When lithium on the indium site in roquesite (copper indium sulfide) (Li doping level: 25%) is calculated with WC, the calculated largest E_g near the Fermi energy is 0.454 eV and the calculated electronic gap between occupied and empty levels is 0.000 eV. When undoped CuInS2 (tetragonal, I-42d) is measured, the band gap is 1.5 eV (direct). We ran DFT-PBEsol on the (11-20) surface of YVN2 [P63/mmc] (7.7 Å film) and found that its total magnetic moment per atom is 0.12 Bohr magnetons per atom. When triclinic In6ReSe7 [P1, No. 1] (large pair separation) is calculated with rVV10 (remark: doubtful: the cell, or its vacuum, may be too small for this result), the energy change ΔE on forming the pair from isolated defects is -0.185 eV. When aluminum on the zinc site in orthorhombic Mg5AgZn2 [Fmmm, No. 69] (1 of 8 replaced) is calculated with DFT (r2SCAN) (remark: doubtful), the substitution energy is 0.54 eV. When a (010)-oriented surface of orthorhombic TaW3 [Immm, No. 71] (9.0 Å thin film) is calculated with HISS+SOC (remark: doubtful: it includes the strain energy of another functional's geometry), the E_surf is 3.82 J/m². When Pb3O4 [P42/mbc] is calculated with TM (remark: doubtful: it includes the strain energy of another functional's geometry), the ΔH_f is -1.12 eV atom⁻¹. Experiment gives it a formation enthalpy of -171.7 kcal/mol (red lead, 298 K). When a neutral vacancy on the palladium sublattice in cubic Hf2Pd [Fd-3m, No. 227] (Pd-rich case, periodic cell with 24 atoms) is calculated with DFT-PBEsol, the defect formation energy is 2.74 eV. We ran hybrid DFT (HSE06) on the (11-20) surface of Ti2NAs [R3m] (7.8 Å film) and found that its calculated band gap is 0.00 eV. We ran DFT (r2SCAN) on rhombohedral Ru8PbB9 [R3m, No. 160] (large pair separation) (remark: doubtful: the cell, or its vacuum, may be too small for this result) and found that its energy change ΔE on forming the pair from isolated defects is -0.464 eV. When monoclinic RbInP [C2/m, No. 12] is calculated with hybrid DFT (HSE06), the average volume per atom is 29.2 Å^3/atom. When trigonal Ga2BP3 [P3m1, No. 156] is calculated with PET-OMat-S (machine-learned potential), the ΔH_f is -0.20 eV atom⁻¹. We ran hybrid DFT (HSE06) on a (100)-oriented surface of orthorhombic Ca2Zn3 [Immm, No. 71] (6.6 Å thin film) and found that its calculated band gap is 0.00 eV. We ran DFT-PBEsol on a (100)-oriented surface of tetragonal SrHg2In2 [I4/mmm, No. 139] (6.9 Å thin film) and found that its workfunction is 3.76 eV. When a neutral Al vacancy in Ca2AlGeP [P21/m] (30-atom cell, from the pure elements) is calculated with BLYP (remark: doubtful: it includes the strain energy of another functional's geometry), the defect formation energy is 1.45 eV. We ran DFT-PBEsol on a (11-20)-oriented surface of rhombohedral Ca4Ag2InGa [R-3m, No. 166] (5.2 Å thin film) and found that its workfunction is 3.04 eV. When tetragonal Ti2PdGe2 [P4/mbm, No. 127] is calculated with DFT (r2SCAN), the calculated band gap is 0.00 eV.